When monoclinic SnV3O8 in P2, #3 is calculated with hybrid DFT (HSE06), the net magnetic moment is 0.25 μB/atom.

We ran DFT (r2SCAN) on tetragonal MgRuSb in P4/nmm, #129 and found that its net magnetic moment is 0.00 μB/atom.

We ran DFT (r2SCAN) on rhombohedral SrCu3Se3 in R-3, #148 and found that its net magnetic moment is 0.00 μB/atom.

We ran r2SCAN+rVV10 on hexagonal Ti2Ge in P6_3/mmc, #194 and found that its net magnetic moment is 0.00 μB/atom.